DFT results

formula; system; theory; remark; result
OH/η2-CuAl(001) (Al/Cu-terminated, b < c < a setting); surface cell area 1.23 nm²; r2SCAN+rVV10//rev-vdW-DF2; "not checked against measurements; the surface itself rearranges; may be far too high, as forms that rebuild the surface were set aside"; E_form per adsorbate (mean, 10.6 nm⁻², reference states H2O(g), H2(g)) -1.44 eV
an adlayer of RuCp on Al/Ru-terminated RuAl(110); 1.77 nm² cell; optB88-vdW//rev-vdW-DF2; not checked against measurements; "E_form per adsorbate (mean, 0.6 nm⁻², reference states Ru(s), CH4(g), H2(g)) 4.86 eV; E_form per adsorbate (mean, 1.1 nm⁻², reference states Ru(s), CH4(g), H2(g)) 4.84 eV; E_form per adsorbate (mean, 1.7 nm⁻², reference states Ru(s), CH4(g), H2(g)) 4.86 eV; E_form per adsorbate (mean, 2.3 nm⁻², reference states Ru(s), CH4(g), H2(g)) 4.89 eV; E_form per adsorbate (mean, 2.8 nm⁻², reference states Ru(s), CH4(g), H2(g)) 4.99 eV; E_form per adsorbate (mean, 3.4 nm⁻², reference states Ru(s), CH4(g), H2(g)) 5.05 eV"
surface-bound CH3O on the (100) facet of rhodium; surface cell area 1.16 nm²; rev-vdW-DF2; -; "average formation energy per adsorbate at a coverage of 8.6 nm⁻², relative to gas-phase CH4, H2O and H2 0.94 eV; average formation energy per adsorbate at a coverage of 10.3 nm⁻², relative to gas-phase CH4, H2O and H2 1.18 eV"
atomic F adlayer on Al-terminated Ni2Al3(10-11); surface cell area 1.21 nm²; RPBE//rev-vdW-DF2; "not checked against measurements; the surface itself rearranges"; "average formation energy per adsorbed species at 6.6 per square nanometre, relative to F2 in the gas phase -4.30 eV; average formation energy per adsorbed species at 8.3 per square nanometre, relative to F2 in the gas phase -4.30 eV; average formation energy per adsorbed species at 10.8 per square nanometre, relative to F2 in the gas phase -4.25 eV; average formation energy per adsorbed species at 12.4 per square nanometre, relative to F2 in the gas phase -4.20 eV; average formation energy per adsorbed species at 17.4 per square nanometre, relative to F2 in the gas phase -4.06 eV"
Al-terminated D023-ZrAl3(110) covered by a CH3O adlayer; surface cell area 1.47 nm²; optB88-vdW//rev-vdW-DF2; "not checked against measurements; the surface itself rearranges; at best metastable in rev-vdW-DF2; may be far too high, as forms that rebuild the surface were set aside"; "average formation energy per adsorbate at a coverage of 12.2 nm⁻², relative to gas-phase CH4, H2O and H2 -0.15 eV; average formation energy per adsorbate at a coverage of 16.3 nm⁻², relative to gas-phase CH4, H2O and H2 0.83 eV"
adlayer of Cp on Al/Cu-terminated θ-CuAl2(101); surface cell area 1.41 nm²; r2SCAN+rVV10//rev-vdW-DF2; not checked against measurements; "E_form per adsorbate (mean, 0.7 nm⁻², reference states CH4(g), H2(g)) 5.76 eV; E_form per adsorbate (mean, 1.4 nm⁻², reference states CH4(g), H2(g)) 5.81 eV; E_form per adsorbate (mean, 2.1 nm⁻², reference states CH4(g), H2(g)) 5.85 eV; E_form per adsorbate (mean, 2.8 nm⁻², reference states CH4(g), H2(g)) 5.89 eV; E_form per adsorbate (mean, 3.6 nm⁻², reference states CH4(g), H2(g)) 6.07 eV; E_form per adsorbate (mean, 4.3 nm⁻², reference states CH4(g), H2(g)) 6.21 eV"
CH adlayer on Al-terminated NiAl(100); surface cell area 1.0 nm²; rev-vdW-DF2; not checked against measurements; "E_form per adsorbate (mean, 1.0 nm⁻², reference states CH4(g), H2(g)) 0.64 eV; E_form per adsorbate (mean, 4.0 nm⁻², reference states CH4(g), H2(g)) 0.97 eV; E_form per adsorbate (mean, 8.0 nm⁻², reference states CH4(g), H2(g)) 1.14 eV; E_form per adsorbate (mean, 9.0 nm⁻², reference states CH4(g), H2(g)) 1.17 eV; E_form per adsorbate (mean, 10.0 nm⁻², reference states CH4(g), H2(g)) 1.39 eV; E_form per adsorbate (mean, 12.1 nm⁻², reference states CH4(g), H2(g)) 1.72 eV"
adlayer of TiCp on Si/Ti-terminated Ti5Si3(0001); surface cell area 1.44 nm²; rev-vdW-DF2; "not checked against measurements; at best metastable in rev-vdW-DF2"; E_form per adsorbate (mean, 4.9 nm⁻², reference states Ti(s), CH4(g), H2(g)) 4.26 eV
layer of H adatoms on the (100) surface of Ir; surface cell area 1.19 nm²; r2SCAN+rVV10//rev-vdW-DF2; -; "average formation energy per adsorbed species at 0.8 per square nanometre, relative to H2 in the gas phase -0.79 eV; average formation energy per adsorbed species at 2.5 per square nanometre, relative to H2 in the gas phase -0.80 eV; average formation energy per adsorbed species at 5.0 per square nanometre, relative to H2 in the gas phase -0.80 eV; average formation energy per adsorbed species at 7.6 per square nanometre, relative to H2 in the gas phase -0.81 eV; average formation energy per adsorbed species at 10.1 per square nanometre, relative to H2 in the gas phase -0.82 eV; average formation energy per adsorbed species at 13.4 per square nanometre, relative to H2 in the gas phase -0.83 eV"
acac-covered Pt(111); 1.69 nm² cell, acac: acetylacetonate; RPBE//rev-vdW-DF2; not checked against measurements; "average formation energy per adsorbate at a coverage of 0.6 nm⁻², relative to gas-phase CH4, H2O and H2 7.19 eV; average formation energy per adsorbate at a coverage of 1.2 nm⁻², relative to gas-phase CH4, H2O and H2 7.24 eV; average formation energy per adsorbate at a coverage of 1.8 nm⁻², relative to gas-phase CH4, H2O and H2 7.29 eV; average formation energy per adsorbate at a coverage of 2.4 nm⁻², relative to gas-phase CH4, H2O and H2 7.42 eV; average formation energy per adsorbate at a coverage of 3.0 nm⁻², relative to gas-phase CH4, H2O and H2 7.46 eV; average formation energy per adsorbate at a coverage of 3.5 nm⁻², relative to gas-phase CH4, H2O and H2 7.67 eV"